First-principles data

According to HSE06, Pca2₁ ZrO2 with 6.25% Na on cation sites, compensated by vacancies on 4.69% of O sites (fully relaxed, single Zr30Na2O61 SQS) (remark: not checked against measurements) has a theoretical band gap Eg (counting any defect levels) of 5.2 eV.
At the HSE06 level, a N-site vacancy adjacent to a S substitutional on N (V_N–S_N) in α-gallium nitride (most stable configuration of each charge state) (remark: the pair may not be bound; not checked against measurements) shows a (+2/+1) charge transition level above the VBM at -1.5% hydrostatic volume change of 2.387 eV, a (+2/+1) charge transition level above the VBM at +1.5% hydrostatic volume change of 2.440 eV, a CTL (+2/+1) referenced to the valence band edge, -2% in-plane biaxial strain on (001) of 2.287 eV, a CTL (+2/+1) referenced to the valence band edge, +2% in-plane biaxial strain on (001) of 2.369 eV, an ε(+2/+1) − E_VBM for the lowest-energy orientation under [100] uniaxial stress at -1% strain of 2.327 eV and an ε(+2/+1) − E_VBM for the lowest-energy orientation under [100] uniaxial stress at +1% strain of 2.374 eV.
According to RPBE on r2SCAN geometries, a K substitutional on Nb (K_Nb) in diniobium nitride (P-31m) (remark: not checked against measurements) has a solution energy of K relative to bulk K and bulk Nb of 5.44 eV.
At the binary-encounter-Bethe (BEB) theory on G0W0 levels//ωB97X-D3(BJ) level, gaseous MoF5(NHMe) (name: pentafluoro(methylamido)molybdenum) (remark: not checked against measurements) shows a total EI cross section (100 eV) of 15.1 Å², a total EI cross section (200 eV) of 13.5 Å², a total EI cross section (500 eV) of 8.75 Å² and a total EI cross section (1000 eV) of 5.52 Å².
At the HISS level, V_Ga near the HfO2/GaN(0001) interface (GaN side of interface 1, the Ga-face (0001) of GaN facing HfO2, 6.1 Å in, 4 N neighbours) (remark: one site in one model; the same calculation in HSE06 missed its lab check) shows an effective correlation energy U (negative for negative-U behavior), charge state -1 of 0.42 eV.
At the G0W0@ωB97X-D3(BJ)//ωB97X-D3(BJ) level, gaseous TaI (name: tantalum monoiodide) (remark: not checked against measurements; a ground state's spin is unsure) shows a binding energy of occupied level 1 counted down from the HOMO, degenerate levels counted once of 7.2 eV, a binding energy of occupied level 2 counted down from the HOMO, degenerate levels counted once of 7.3 eV, a binding energy of occupied level 3 counted down from the HOMO, degenerate levels counted once of 8.3 eV, a binding energy of occupied level 4 counted down from the HOMO, degenerate levels counted once of 9.8 eV, a binding energy of occupied level 5 counted down from the HOMO, degenerate levels counted once of 10.1 eV and a binding energy of occupied level 6 counted down from the HOMO, degenerate levels counted once of 10.8 eV.
At the r2SCAN+rVV10//rev-vdW-DF2 level, the conversion of adsorbed Al(CH3)2Cl and adsorbed NiCl2 into adsorbed Al(CH3)2Cl2 and adsorbed NiCl on Al/Ni-terminated NiAl(110) (remark: this method puts whole depositions too far uphill) shows a reaction energy with each species adsorbed separately of 0.32 eV.
According to ωB97M-V//ωB97X-D3(BJ), gaseous Sn(CH2)(CH3)3 has a ground-state multiplicity of 2.
At the RPBE on rescaled r2SCAN geometries level, an extra O atom in amorphous WSi2 (in one cell, at the highest saddle of the easiest endless path, with nearby atoms Si 1.71, Si 1.97, W 2.24 Å away, without zero-point energy) (remark: not checked against measurements; the glass itself settled at a site, which makes this unsure; the glass itself settled at a saddle, which makes this unsure; for H in metallic glasses such barriers are mostly above the measured ones; a learned potential made the glass) shows an activation energy for diffusion Qd of 2.03 eV.
According to a collision-limit estimate on r2SCAN-D4//PBE0-D3(BJ), the gas-phase reaction LaCp2(OH) → LaCp2 + OH (remark: not checked against measurements) has an upper bound on log10(k∞/s⁻¹) at 200 °C of -38.0, an upper bound on log10(k∞/s⁻¹) at 300 °C of -28.3 and an upper bound on log10(k∞/s⁻¹) at 400 °C of -21.5.
According to r²SCAN, a Si dangling bond (backed by three Si) near the interface of Al2O3 on Si(001) (0.5 Å into the Si from interface 2, the lower (001) face of Si against Al2O3, total charge -1, reaction: Si-H + H in a bond of the channel → bare Si + H2) (remark: one path at one site in one model; the bonds that change differ from those named; only H's modes are counted; the same calculation in HSE06 missed its lab check) has a zero-point vibrational energy (ZPVE) correction to the forward barrier height, with H of -0.119 eV, a zero-point vibrational energy (ZPVE) correction to the forward barrier height, deuterium case of -0.084 eV, a ΔZPE‡_rev (H) of -0.073 eV, a zero-point correction to the reverse barrier with deuterium of -0.052 eV, a ΔE_ZPE (reaction, H) of -0.046 eV and a ZPE correction to the reaction energy (D) of -0.032 eV.
According to r2SCAN+rVV10, ZrO2 in the tetragonal P42/nmc phase with 12.5% lanthanum and 6.25% molybdenum substitution on the cation sublattice (fully relaxed, single Zr26La4Mo2O64 SQS) (remark: the tetragonal cell is distorted, and is tetragonal only on average) has an ECN(O) of 3.0 and an average bond length of O of 2.128 Å.
According to RPBE on rescaled r2SCAN geometries, one O atom captured by the N monovacancy in zirconium nitride (Fm-3m) (O coordination: 6 Zr, incl. E_f(V_N) vs. elemental N, O source: O2 gas) (remark: not checked against measurements) has an E_sol (no ZPE) of -1.42 eV and a solution energy including r2SCAN zero-point energy of -1.40 eV.
At the HSE06-D3(BJ)//r2SCAN+rVV10 level, the reaction O-H* + O-Zr(NEtMe)3* → (O)2Zr(NEtMe)2* + HNEtMe (later ligand exchange; following O-H* + Zr(NEtMe)4 → O-Zr(NEtMe)3* + HNEtMe; the grafted Zr is bonded to one O and one OH of the surface) on amorphous Ta2O5 with an areal OH density of 4.7 groups/nm² (surface supercell of 1.27 nm²) (remark: not checked against measurements; one patch of a glass that a learned potential made) shows a reaction energy to the separated products at the best site found of -0.46 eV.
At the RPBE ΔSCF on r2SCAN+rVV10 geometries level, a surface W atom (bonded to 10 W, and to O of the adsorbate; 0.1 Å above the adsorbate-free surface's top heavy atom; one of 4 alike) beside reacted BuPO3H2 (split into C4H10O2P (on W) and OH (on W)) on clean W(110) (coverage = 0.67/nm2) (remark: its lab check passed, but had no case like this; other products may be lower) shows a W 4f7/2 core-level binding energy (CLBE, Fermi-level reference, aligned to one measured peak) of 31.37 eV and a W 4f7/2 BE shift from the substrate signal of -0.03 eV.
At the r²SCAN level, a Ga atom (bonded to 4 O; 3.88 Å from the defect) at an O vacancy holding two H (charge +2; as one H on metal and a hydroxyl; the missing O was bonded to 3 Ga; nearest metals Ga at 1.9 Å, Ga at 1.9 Å, Ga at 3.1 Å, Ga at 3.8 Å and Ga at 3.9 Å) in a-In-Ga-O (cation ratio In:Ga = 1:5) (remark: such values missed their lab check; a learned potential made the glass) shows a ⁷¹Ga quadrupolar coupling constant C_Q of 22.8 MHz and an electric field gradient asymmetry parameter of 0.35.
According to r²SCAN, Ru at the Mo(110)/TaN(0001) coincidence interface with Ta-terminated WC-type TaN (interfacial solute density of one atom per 1.05 nm², 15:14 surface cells in coincidence at 0.4°, TaN side strained by 1.4% and -0.7%) (remark: not checked against measurements; an idealized interface, with no sites tried inside the TaN; the host has moments that may be an artifact) has a free-surface segregation energy of a solute from a substitutional site in bulk Mo to the Mo fracture surface (negative if bound) of -0.62 eV.
According to HSE06, a Fe substitutional on Zr (Fe_Zr) in monoclinic zirconium dioxide (charge -2, spin 2, about C1 symmetry, nucleus: O with 2 Zr at 2.00 to 2.03 Å and 1 Fe at 2.15 Å, 2.15 Å from the atom with the most spin) has a smallest-magnitude principal value of the ¹⁷O hyperfine tensor of -6.67 MHz, a ¹⁷O A-tensor eigenvalue of intermediate magnitude of -7.42 MHz, a ¹⁷O principal hyperfine coupling constant (largest in magnitude) of -12.8 MHz and a core spin-polarisation contribution to A_iso(¹⁷O) of 1.36 MHz.
According to DD-RSH-CAM, interstitial Fe in Al7BN8 (Cm) (an ordered alloy) (remark: a lower state may be missing; less sure for a partly filled d or f shell; this method missed its lab check) has a (3+/2+) triple donor level above the valence band of 1.98 eV, a (3+/2+) triple donor level below the conduction band of 3.91 eV, a (2+/+) double donor level above the valence band of 2.73 eV, a (2+/+) double donor level below the conduction band of 3.16 eV, a (+/-) transition level above the valence band of 4.15 eV and a (+/-) transition level below the conduction band of 1.75 eV.
According to PBE0-D4//rev-vdW-DF2, the sublimation In2(C8H15N2)2(Et)4(s) → In2(C8H15N2)2(Et)4(g) (C8H15N2 has SMILES CCC(C)N=C1CCC[N-]1) (molecular crystal, SG P21/c, 2 f.u./primitive cell, hypothetical packing modeled on the Al analog) (remark: the same calculation in rev-vdW-DF2 missed its lab check on differences between like compounds; the real compound may be bridged, and far less volatile) has a sublimation energy at 0 K without ZPE of 139.5 kJ/mol, a sublimation enthalpy at 298 K from the static energy with a −2RT correction of 134.5 kJ/mol and a D4 vdW part of the vibrationless sublimation energy of 160.3 kJ/mol.
According to HSE06, a C substitutional on Al (C_Al) in w-aluminum nitride (spin magnetic moments of 1 and 0 μB in charge states 0 and -1, respectively) (remark: such energies were too low in their lab check) has a vertical electron photoionization energy of the defect in charge state -1 of 3.25 eV, a vertical emission energy for radiative hole capture at charge state -1 of 2.35 eV and a Franck-Condon photoionization energy for hole release from charge 0 of 5.55 eV.
At the r²SCAN level, a Ga atom (bonded to 4 O; 3.52 Å from the defect) at interstitial H (charge -1; as a hydroxyl; nearest metals Ga at 2.4 Å, Ga at 2.6 Å, Zn at 2.7 Å, Ga at 2.8 Å and Ga at 2.8 Å) in a-Ga-Zn-O (cation ratio Ga:Zn = 1:1) (remark: such values missed their lab check; a learned potential made the glass; metals trap two of the electrons) shows a ⁷¹Ga quadrupolar coupling constant C_Q of 11.9 MHz and an electric field gradient asymmetry parameter of 0.53.
According to HSE06-D3(BJ)//r2SCAN+rVV10, the reaction Si(SCH3)4* + 4 H* (on O) → Si vacancy holding 4 H + Si(SCH3)4(g) at a top Si atom (originally bonded to 4 O) on a-SiO2 with 1.4 free OH/nm² (cell area 1.45 nm²) (remark: not checked against measurements; a state may be metastable; another Si also takes a fifth neighbour, which the equation doesn't show; one patch of a glass that a learned potential made; the site is in a strained three-membered ring; the surface is metastable, as it has a lower form) has an E_des of the etch product of 1.26 eV.
According to HSE06 on r2SCAN geometries, an O atom (bonded to 4 Ga; to 3 Ga without the defect; 2.56 Å from the defect) at interstitial H (charge -1; as H on metal; nearest metals Zn at 1.7 Å, Ga at 1.7 Å, Zn at 2.8 Å, Ga at 3.1 Å and Ga at 3.1 Å) in a-Ga-Zn-O (cation ratio Ga:Zn = 5:1) (remark: such values missed their lab check; a learned potential made the glass; usually not the lowest form at this charge; the sign means little, as η is near 1) has a ¹⁷O quadrupole coupling constant (C_Q) of -1.72 MHz.
According to optB88-vdW//rev-vdW-DF2, RhCl(PF3)2 adsorbed on Rh(211) precovered with 11.2 B per nm² (1.78 nm² cell) (remark: the same calculation in rev-vdW-DF2 missed its lab check on clean surfaces; the surface itself rearranges; a bond is so stretched that an adsorbate may be little more than its pieces; it may split as it lands) has an adsorption energy (negative values indicate binding) of -4.02 eV.
At the r2SCAN+rVV10 level, a top Hf atom (originally bonded to 6 F; already out on the surface, 6.3 Å from its lattice site) carrying 1 acnac (the surface has 1 F fewer; acnac = 4-iminopent-2-en-2-olate) on fluorinated (-111) facet of m-HfO2 carrying 18.3 F per square nanometre (restructured surface, 1.31 nm² supercell) (remark: the surface has many rebuilt forms, and lower ones may exist; the surface is metastable, as it has a lower form) shows an atomic charge of Hf from Bader analysis of 2.80 e, a total Bader charge on the ligands of -0.45 e, an outward shift of the Hf atom of -0.55 Å, a d_min(Hf–surface) of 2.12 Å and a number of bonds anchoring the hafnium atom to the surface that remain of 4.
At the rev-vdW-DF2 level, Ti(CH3)Cl3(ads) on Al3Ti(110) (Al-term., 7.1 CH3/nm² preadsorbed) (A = 1.4 nm²) (remark: an adsorbed state may be short-lived; the layer has a lower arrangement that the search missed; the search may have missed a lower arrangement of the layer; the layer is metastable) shows a d_Ti–C of the adsorbed species of 2.04 Å, a d_C–H of the adsorbed species of 1.10 Å and a d_Ti–Cl of the adsorbed species of 2.19 Å.
According to transition-state theory with Eckart tunneling on ωB97M-V//ωB97X-D3(BJ), the gas-phase protolysis PtF6 + HCOOH → Pt(HCOO)F5 + HF (remark: this method missed its lab check on rates; overstated, as the saddle lies below the reactants; strong spin-orbit coupling is left out) has a log10 per-collision reaction probability (HPL, 100 °C) of -0.7, a log10 per-collision reaction probability (HPL, 200 °C) of -1.2, a log10 per-collision reaction probability (HPL, 300 °C) of -1.5 and a log10 per-collision reaction probability (HPL, 400 °C) of -1.6.
At the r²SCAN level, Nb migration by the vacancy mechanism in Mo2C (Pbcn) (on Mo's site, paired with a vacancy of Mo, axes a < c < b) shows a QTAIM charge of Nb in the ground-state configuration of 1.30 e, a local magnetic moment on Nb in the most stable configuration of 0 μ_B, a defect-induced volume change upon relaxation, lowest-energy state of -2.1 Å^3 and a nearest niobium-carbon separation in the lowest-energy state of 2.14 Å.
According to r2SCAN+rVV10, the removal of one surface atom as GeH3(g) on Ge(110), with one H on each top Ge atom, after adsorbing 1.5 HCl per nm² (1.36 nm² cell) (remark: not checked against measurements; a rebuilt layer, which a real surface needn't reach; an upper bound) has a removal energy at the easiest site found, with any ligands taken from the surface of 2.73 eV.
At the HSE06 ΔSCF on r2SCAN+rVV10 geometries level, a Si atom (in H8NSi3; bonded to 3 H and N; one of 2 alike) of the adsorbed product of the step N-H* + SiH3(NSi2H6) → N-SiH2(NSi2H6)* + H2 on (0001) surface of β-Si3N4 with NH2 and NH coverages of 6.0 and 6.0 nm⁻² (coverage = 0.67/nm2) (remark: not checked against measurements; the product may have lower forms) shows a Si 2p3/2 binding energy shift relative to Si bonded to 3 H and N in gas-phase SiH3(NSi2H6) of -1.45 eV.
At the HSE06 level, a Te substitutional on As (Te_As) in ordered In0.25Al0.75As (P-43m) (alloy with ordered site occupancies) (remark: this method missed its lab check) shows a highest thermodynamically stable charge state of 1 e and a lowest value of q among the stable charge states of 0.00 e.